We ran r2SCAN+rVV10 on a Sn atom (bonded to 4 Cl, and to 2 O of the surface) of intact adsorbed SnCl4 on amorphous HfO2 with 6.7 OH groups/nm² (surface coverage 0.84 nm⁻²) (remark: one small patch, and a learned potential made the glass) and found that its shortest bond length Sn-Cl is 2.36 Å, its longest bond length Sn-Cl is 2.49 Å, its shortest bond length Sn-O (to the surface) is 2.11 Å, its longest bond length Sn-O (to the surface) is 2.13 Å and its height above the adsorbate-free surface's top heavy atom is 0.4 Å.

We ran r2SCAN on rhodium diffusion via vacancies in CoSi2 (cobalt silicide) [Fm-3m] (substitutional on the Co site, paired with V_Co) (remark: not checked against measurements) and found that its solute-vacancy binding energy (positive if they attract) is -0.01 eV.

When HCO adsorbed on Al-terminated NiAl(100) is calculated with RPBE//rev-vdW-DF2 (remark: the same calculation in rev-vdW-DF2 missed its lab check), the formation energy (against CH4(g), H2O(g) and H2(g)) is 0.52 eV.

We ran rev-vdW-DF2 on an adlayer of acac on Ir(100) (1.86 nm² cell, acac: acetylacetonate) and found that its work function (0.5 per nm²) is 5.33 eV, its mean Bader charge per adsorbate (0.5 per nm²) is -0.67 e, its work function (1.1 per nm²) is 4.98 eV, its mean Bader charge per adsorbate (1.1 per nm²) is -0.70 e, its work function (1.6 per nm²) is 4.69 eV and its mean Bader charge per adsorbate (1.6 per nm²) is -0.73 e.

We ran r2SCAN on Al on Hf's site in a stack of amorphous HfO2 between TiN(001) electrodes (3.2 Å from the electrode's outer plane at interface 1, in the amorphous HfO2, at a site bonded to 1 N + 5 O, 8.6×10¹³ per cm²) (remark: one site in one model; the defect moves or rebonds away from this site) and found that its number of Bader electrons that the electrode gains from the defect is -0.48, its length of the Al atom's shortest bond, to O is 1.760 Å and its Bader charge of the Al atom is 2.58 e.

When Hf-substituted α-Ga2O3 (R-3c) ([Hf] = 2.6×10²¹ cm⁻³, 6.25% of Ga sites) (non-SOC calculation, ordered array of neutral impurities, host at its undoped r2SCAN lattice constants) is calculated with r2SCAN (remark: the same calculation in HSE06 missed its lab check), the optical effective mass along c (undoped host with as many electrons in rigid bands) is 0.563 m_e and the optical effective mass perpendicular to c (undoped host with as many electrons in rigid bands) is 0.526 m_e.

We ran ωB97M-V/C-PCM//B3LYP-D4 on the Ge–Ge bond-breaking reaction of NH4⁺/HF2⁻ with GeH(GeH3)(OH)-GeH3, a cluster model for germanium, in water (3 extra explicit H2O, [preassociated etchant] = 1 M, direct route, no adduct) (remark: this method missed its lab check; a lower path may exist; ωB97M-V's barriers for Ge and SiGe are far above those from measured etch rates) and found that its Gibbs energy barrier at 25 °C (largest rise from the reactants or any minimum reached first) is 138.8 kJ/mol and its log10 of the Eyring rate per bond in s⁻¹ (25 °C, 1 mol/L of preassociated etchant) is -11.5.

We ran DD-RSH-CAM on the Cr_Zn defect in Zn4SeS3 [P-43m] (ordered alloy) (remark: this method missed its lab check on levels) and found that its emission width at 300 K (electron capture at charge +1) is 0.41 eV.

We ran r2SCAN+rVV10//rev-vdW-DF2 on the surface reaction NiCl2* + Zn* ⟶ NiCl* + ZnCl* on the Ni(111) slab (remark: the same calculation in rev-vdW-DF2 missed its lab check; close to its periodic image, so may depend on the cell's size) and found that its activation barrier from the separately adsorbed reactants is 0.45 eV.

We ran r2SCAN on a free-standing 2.95 nm thick (110) film of TiAl [P4/mmm] (indices of the four-atom cell, 21 atomic layers, both faces Al-terminated, 300 K, current along [1-10], by projection on atomic spheres) (remark: magnetic here, unlike the bulk, perhaps spuriously; functionals differ widely on its moments) and found that its share of the ballistic conductance (layer 1 from the top, Al) is 0.9 %, its share of the ballistic conductance (layer 2 from the top, Ti) is 9.3 %, its share of the ballistic conductance (layer 3 from the top, Al) is 0.5 %, its share of the ballistic conductance (layer 4 from the top, Ti) is 7.1 %, its share of the ballistic conductance (layer 5 from the top, Al) is 0.5 % and its share of the ballistic conductance (layer 6 from the top, Ti) is 9.6 %.

We ran HISS on the (v_Ga–Zn_Ga) defect complex in hexagonal GaN (net magnetization 2 μB (q = -2), 1 μB (q = -3), metastable geometry for q = -3) (remark: the pair isn't bound at some charges; from an extrapolated curve; such barriers missed their lab check, and real ones can be far lower) and found that its classical capture barrier from the configuration-coordinate curves (hole capture at charge -3) is 1.60 eV.

When an ordered monolayer of the phosphonic acid C11H25O3P (R-PO(OH)2 → RPO3H* + ½ H2, R = undecyl) on pristine (110) face of RuAl (packing density 3.19 molecules/nm², 2 per supercell) is calculated with optB88-vdW on rev-vdW-DF2 geometries (remark: this kind of calculation missed its lab check; r2SCAN+rVV10's magnetism here may be an artefact; such changes were mostly too negative; noisy by about 0.05 eV), the change in work function on coating is -1.46 eV.

When the reaction OH* + H* → H2O(g) (recombinative desorption) at an adatom and the nearest rest atom (N-H and In-OH) on otherwise H-passivated InN(0001) slab with the 2×2 N-adatom structure (1.30 nm² supercell) is calculated with rev-vdW-DF2//r2SCAN+rVV10 (remark: r2SCAN+rVV10 missed its lab check on barriers; a structure isn't fully relaxed; no saddle was found), the activation barrier is 2.83 eV.

When α-PbO2-structured TiO2 with 1 Mg_Ti and 1 W_Ti substitutions in 16 formula units (energetically preferred among sampled configurations, mechanically free) is calculated with HSE06 on r2SCAN+rVV10 geometries (remark: the same calculation in r2SCAN+rVV10 missed its lab check; these methods wrongly put other TiO2 phases below rutile; the α-PbO2-type cell's phonons weren't tested), the energy relative to the rutile phase is 7.5 meV per formula unit.

When the As_Ga defect in CuAu-I ordered InGaAs2 [P-4m2] (net spin moment: 1 μB for charge +1, 0 μB for charge 0) is calculated with DD-r2SCAN + one-dimensional multiphonon theory with HSE06 coupling (remark: such values missed their lab check badly, and real capture can be far faster), the direct multiphonon capture cross-section at 300 K (electron capture at charge +1) is 1e-13 cm².

We ran RPBE on r2SCAN geometries on the Cr_i defect in W [Pm-3n] (remark: not checked against measurements) and found that its solution energy (against bulk Cr) is 5.51 eV.